Simulation summary

bond scission of adsorbed CF2O that gives CFO* and F* on rhodium (111) | optB88-vdW//rev-vdW-DF2 (remark: not checked against measurements) | ΔE_rxn (species adsorbed separately) -0.55 eV
gas-phase ligand exchange Ir(acac)(cod) + Si2H6 → IrH(cod) + CH3C(O)CHC(CH3)OSiH2SiH3, acac: acetylacetonate, cod: 1,5-cyclooctadiene | PW6B95-D3(BJ)//ωB97X-D3(BJ) (remark: not checked against measurements) | singlet TS enthalpy at 298 K with respect to the isolated reactants (step 1 of 2) 10.1 kJ/mol
layered hexagonal polymorph of ZnO with its layers kept planar, clamped to the wurtzite phase's (0001) plane at -2% biaxial strain | HSE06 on r2SCAN+rVV10 geometries (remark: not checked against measurements) | VBM relative to the wurtzite film's VBM (anion-aligned) 0.33 eV | energy of the lowest unoccupied state measured from the wurtzite film's, with the anions as the common reference 0.64 eV
clean (110) surface of molybdenum, inhibitor layer of (dimethylamino)dimethyl(octyl)silane (bound by SiMe2(nOct)(NMe2) → SiC12H28N* + ½ H2), 1.54 nm² cell, 0.7 molecules per nm² | r2SCAN+rVV10 | mean d(Si-Mo) of the bonds to the surface 3.15 Å | mean d(C-Mo) of the bonds to the surface 2.39 Å | mean d(N-Mo) of the bonds to the surface 2.39 Å | mean Bader charge of the largest adsorbed fragment of a molecule -0.77 e | difference in cell dipole moment, inhibited minus uninhibited surface (positive if its positive end points outward) 1.00 e Å
nonpolar orthorhombic Pbcn polymorph of HfO2 in which Al occupies 12.5% of the metal positions and F occupies 6.25% of the anion positions, stress-free, one quasi-random Hf28Al4O60F4 cell | r2SCAN+rVV10 | mean Al charge state from Bader partitioning, positive for electron loss 2.61 e | mean Hf charge state from Bader partitioning, positive for electron loss 2.74 e | mean O charge state from Bader partitioning, positive for electron loss -1.39 e | mean F charge state from Bader partitioning, positive for electron loss -0.87 e
SiCl4 on the bare, symmetric-dimer (2×1)-reconstructed diamond(100) surface, coverage 0.99 per nm², reacted: split into SiCl3 (on C) and Cl (on C), 1 Si-Cl bond opened | ωB97M-V//r2SCAN+rVV10 (remark: the same calculation in r2SCAN+rVV10 missed its lab check; other products may be lower) | adsorption energy of the reacted state relative to the gas-phase molecule (negative if exothermic) -2.28 eV
dissociative ionization of gas-phase ZnCl(OH) by electron impact to give Zn(OH)⁺ + Cl + 2e⁻ | ωB97M-V//ωB97X-D3(BJ) (remark: not checked against measurements) | reaction threshold energy from thermochemistry at 0 K 13.14 eV
(100) surface of Si0.5Ge0.5 whose dimers each carry OH on silicon and H on germanium, on alternate sides of the row, etch step (*Ge)(*GeH)(*Si)Si(OH) + H2O(g) + H2O(g) → (*GeH)(*Si)Si(OH)2 + *GeH + H2O(g) (H2O breaking the Si-Ge back bond, with a second H2O as the proton's relay), at the Si that starts bonded to O at 1.66, Si at 2.36, Ge at 2.39 and Ge at 2.47 Å, whose 2.39 Å bond breaks, 1.22 nm² cell | rev-vdW-DF2//r2SCAN+rVV10 (remark: r2SCAN+rVV10 missed its lab check on barriers; a higher saddle may lie on the way; a lower path may exist; one random arrangement of the alloy) | energy barrier from the adsorbed reactants to the transition state 1.67 eV | transition-state energy relative to the separated reactants 0.38 eV | energy barrier for the back reaction from the adsorbed product complex 1.23 eV
unimolecular decomposition of ZrI3(g) to ZrI2(g) and I(g) | r2SCAN-D4//ωB97X-D3(BJ) (remark: not checked against measurements) | BDE(0 K) 3.74 eV
a single Al adatom at a B step (with a triangular microfacet), with Si in every second site of its edge, of Al(111) | transition-state theory on RPBE with r2SCAN+rVV10's prefactor (remark: the same calculation in r2SCAN+rVV10 missed its lab check on barriers; a lower route may have been missed; the added element's arrangement is assumed; the prefactor is assumed, and may be tenfold off; only a scale, as the barrier is under 3 kT) | rate constant k(25 °C) per path for descent of the step by the exchange mechanism 2.5e+11 s⁻¹ | rate constant k(100 °C) per path for descent of the step by the exchange mechanism 4.3e+11 s⁻¹ | rate constant k(250 °C) per path for descent of the step by the exchange mechanism 8.3e+11 s⁻¹ | rate constant k(400 °C) per path for descent of the step by the exchange mechanism 1.2e+12 s⁻¹
gas-phase reaction AsCl → As + Cl | r2SCAN-D4//PBE0-D3(BJ) | BDE_298 320.6 kJ/mol
β-Si3N4(0001) with 6.0 NH2/nm² and 6.0 NH/nm², band of the O-C stretch of CH3 bonded to O (one mode per cell) at the reacting site after the step N-H* + Hf(MeCp)2Me(OMe) → N-Hf(MeCp)2(OMe)* + CH4, 1.5 nm² cell | PBEsol (remark: not checked against measurements; the product may have lower forms; rough, from few k-points) | IR intensity per cell summed over both in-plane directions 320 km/mol
amorphous 1:3:2 indium-gallium-zinc oxide, O atom (bonded to 2 In, 1 Ga and 1 Zn; to 1 In, 1 Ga and 1 Zn without the defect; 3.44 Å from the defect) at interstitial H (charge -1; as a hydroxyl; nearest metals Ga at 2.4 Å, Zn at 2.5 Å, In at 3.1 Å, Ga at 3.4 Å and Zn at 3.7 Å) | r2SCAN (remark: not checked against measurements; a learned potential made the glass; it may ionize in a larger cell; metals trap two of the electrons, and in HSE06 such forms are almost never as stable as charge +1; without the cell's charged background, about 0.2 eV higher per unit of positive charge; with the core hole its sign may differ) | initial-state O 1s core-level shift (CLS) from the mean O binding energy in the defect-free film -0.37 eV | change in the atom's initial-state O 1s binding energy on introducing the defect 0.12 eV
Si-N cleavage in SiH(NH2)2-NHSiH3 (cluster model of H-rich nitride or polysilazane, water as reactant and solvent, assisted by H3PO4), 3 further explicit waters, etchant at 1 mol/L, associative path | LC-ωPBE-D3(BJ)/SMD//B3LYP-D4 (remark: this method missed its lab check) | Gibbs free energy of association of the separated reactants into the reactant complex at 25 °C -10.0 kJ/mol | first transition-state free energy referenced to the reactants at infinite separation (silicon–oxygen bond formation, 25 °C) -0.5 kJ/mol | relative Gibbs energy of intermediate 1 (adduct, 25 °C, separated reactants = 0) -37.3 kJ/mol | free energy at 25 °C of the second activated complex (2 hydrogen transfers) relative to the sum of the individual reactant free energies -14.0 kJ/mol | Gibbs free energy of the second intermediate (adduct) relative to the separated reactants at 25 °C -76.4 kJ/mol | G(TS3, Si-O forming) − G(separated reactants) at 25 °C -36.2 kJ/mol
borophosphosilicate glass (Si28B6P4O75, B:P:Si = 3:2:14), reaction Si-O + H2 → Si-H + H-O of one molecule with one Si-O bond, at one 1.62 Å bond picked for a low product, with the attacked Si bonded to 4 O, and the leaving O to 1 B and 1 Si at an angle of 121° to the bond | transition-state theory on r2SCAN+rVV10 (remark: not checked against measurements; the glass is a bond-switching model; other bonds change too; may be several orders of magnitude too high; no tunnelling or back reaction) | log10 rate coefficient (s⁻¹, molecule already at the bond, 25 °C) -27.7
amorphous InGaZnO4, Zn atom (with a share of the trapped electrons; neighbours O at 2.01, 2.01 and 2.22 Å; nearest metal Ga at 2.48 Å; 3.75 Å from the defect) at interstitial H (charge -1; as a hydroxyl; nearest metals Ga at 2.4 Å, Ga at 2.5 Å, Zn at 2.8 Å, Ga at 2.9 Å and Ga at 3.1 Å) | r2SCAN (remark: a learned potential made the glass; metals trap two of the electrons, and in HSE06 such forms are almost never as stable as charge +1) | increase in s-electron count within the atomic sphere relative to the same atom without the defect 0.07
copper interstitial in amorphous Hf2Si2O5N2, charge -1, mean over cells' lowest sites | r2SCAN (remark: this method missed its lab check; a learned potential made the glass) | first-neighbour distance of the Cu atom 1.98 Å
Al(OiPr)3 adsorbed on hydroxylated α-Al2O3(0001), with 15.3 bridging OH per nm², coverage 0.73 per nm², intact | ωB97M-V//r2SCAN+rVV10 (remark: not checked against measurements; counts from the monomer, though the vapour can be largely dimers) | adsorption energy E_ads (negative = exothermic) -3.06 eV
amorphous 3:1:2 indium-gallium-zinc oxide, O atom (bonded to 1 In and 3 Zn; 3.86 Å from the defect) at an O vacancy holding two H (charge +2; as one H on metal and a hydroxyl; the missing O was bonded to 2 In and 1 Ga; nearest metals Ga at 1.8 Å, In at 2.2 Å, In at 2.4 Å, Ga at 3.4 Å and Zn at 3.5 Å) | r2SCAN (remark: such values missed their lab check; a learned potential made the glass; the sign means little, as η is near 1) | ¹⁷O quadrupole coupling constant (C_Q) 2.71 MHz | EFG asymmetry parameter η 0.99
amorphous Ta2O5 with 4.7 OH/nm², tricarbonyl(trimethylenemethane)ruthenium adsorbed on a full inhibitor layer of ethanol (bound by EtOH + OH* → C2H5O* + H2O; 4.7 per nm²), 1.27 nm² cell | transition-state theory on optB88-vdW//r2SCAN+rVV10 (remark: not checked against measurements; one patch of a glass that a learned potential made; the slab has a lower form; with estimated vibrations) | 150 °C rate constant for desorption as the intact molecule, as log10(k/s⁻¹) 10.9 | 250 °C rate constant for desorption as the intact molecule, as log10(k/s⁻¹) 12.2 | 350 °C rate constant for desorption as the intact molecule, as log10(k/s⁻¹) 13.1
Cu (copper) (Fm-3m, cubic), interstitial O paired with Ti substituting for Cu, 108-site supercell, 1.82 Å apart, sharing 4 host neighbours, O beside 5 Cu | r2SCAN | relaxation volume difference ΔΩ_rel (pair minus sum of isolated defects) -0.2 Å^3 | largest displacement among the host lattice atoms 0.22 Å | partial charge on titanium from Bader analysis 1.50 e | d_min(Ti-Cu) 2.53 Å | displacement of Ti from the ideal lattice site 0.09 Å | partial charge on oxygen from Bader analysis -1.17 e
amorphous 4:2:3 indium-gallium-zinc oxide, O atom (bonded to 2 Ga and 1 Zn; 2.87 Å from the defect) at an O vacancy holding one H (charge +1; as H on metal; the missing O was bonded to 2 In and 1 Ga; nearest metals Ga at 1.6 Å, In at 2.1 Å, In at 2.9 Å, In at 3.1 Å and Ga at 3.2 Å) | r2SCAN (remark: such values missed their lab check; a learned potential made the glass) | ¹⁷O quadrupole coupling constant (C_Q) 4.60 MHz | EFG asymmetry parameter η 0.43
gas-phase reaction Ta(NtBu)(NMe2)3 → Ta(NtBu)(NMe2)2 + NMe2 | ωB97M-V//PBE0-D3(BJ) (remark: not checked against measurements) | BDE_298 381.2 kJ/mol | ΔG (298 K, 1 bar) 317 kJ/mol | ΔG (500 K, 1 bar) 274 kJ/mol | ΔG (700 K, 1 bar) 231 kJ/mol
amorphous SiO2 with 4.1 OH groups/nm², C atom (in C8H18N2W; bonded to 3 H and C; one of 6 alike) of the adsorbed product of the step O-H* + O-W(NtBu)2(NMe2)* → (O)2W(NtBu)2* + HNMe2 (earlier: W(NtBu)2(NMe2)2 binds at O-H and loses NMe2 as HNMe2), coverage 0.69 per nm² | HSE06 ΔSCF on r2SCAN+rVV10 geometries (remark: not checked against measurements; one small patch, and a learned potential made the glass; the surface is metastable, as it has a lower form; the product may have lower forms) | core-level C 1s binding-energy shift (relative to C bonded to 3 H and C in gaseous W(NtBu)2(NMe2)2) -0.05 eV